cubic As1 Br3 Sr3 (Pm-3m) by r2SCAN → wavenumber of the lowest-lying optical phonon at the Brillouin zone centre (negative if imaginary) 37.22 cm-1, Tr(κ<sub>L</sub>)/3 at room temperature 2.215 W m⁻¹ K⁻¹, Tr(κ<sub>L</sub>)/3 at room temperature with zero isotopic mass variance 2.225 W m⁻¹ K⁻¹
trigonal Ag3 In2 Ni1 (P-3m1) by r2SCAN → wavenumber of the lowest-lying optical phonon at the Brillouin zone centre (negative if imaginary) 46.08 cm-1
orthorhombic In6 N1 P5 (Pmm2) by PET-OMat-S (machine-learned potential) → wavenumber of the lowest-lying optical phonon at the Brillouin zone centre (negative if imaginary) 47.49 cm-1
TiRu3Al2 (Cmmm) by HSE06 → wavenumber of the lowest-lying optical phonon at the Brillouin zone centre (negative if imaginary) 139.6 cm-1